{"compound": "CsCl-type ruthenium monosilicide", "space_group": "#221", "system": "substitutional Cd impurity at the Si site (CdSi), 1 in 16", "method": "optB88-vdW", "density of states within about 0.4 eV of the Fermi level [states/eV per atom]": 0.189}
{"compound": "Mo15Ta", "space_group": "#221", "system": "neutral antisite Ta on the Mo sublattice (TaMo) (site 1 of 4), 32-atom cell, Ta-rich", "method": "vdW-DF3-opt1", "remark": "doubtful: it includes the strain energy of another functional's geometry", "defect formation energy [eV]": -0.6}
{"compound": "Nb2Te6Zr", "space_group": "#12", "system": "two-dimensional structure, 2 layers", "method": "optB86b-vdW", "remark": "doubtful: the cells may differ in a second way, such as a distortion that only some of them made, so their differences needn't come from the stated change", "density of states within about 0.2 eV of the Fermi level [states/eV per atom]": 0.699}
{"compound": "L12 Ni3Sn", "system": "substitutional W impurity at the Ni site (WNi), 1 in 24", "method": "r²SCAN-L", "density of states within about 0.4 eV of the Fermi level [states/eV per atom]": 0.753}
{"compound": "TiMn2O6", "space_group": "P-31m", "method": "PBEsol+DMFT", "remark": "not the ground state", "largest lasting moment of a d shell in the paramagnet [μB]": 2.891, "largest instantaneous moment of a d shell [μB]": 3.103}
{"compound": "GeLi2S4Sr", "space_group": "#121", "system": "(100)-oriented surface, 16.3 Å film", "method": "r2SCAN", "remark": "doubtful: it includes the strain energy of another functional's geometry", "surface energy [J/m2]": 0.5}
{"compound": "Au11BaZn", "space_group": "#2", "system": "neutral Au-site vacancy (VAu) (next to 10 Au), 26-atom cell, from the pure elements", "method": "PET-OMAD-S (machine-learned potential)", "defect formation energy [eV]": 0.6}
{"compound": "Sn5As4P", "space_group": "I4/mmm", "system": "(100) surface, 4.0 Å film", "method": "r2SCAN", "surface energy [J/m2]": 0.4}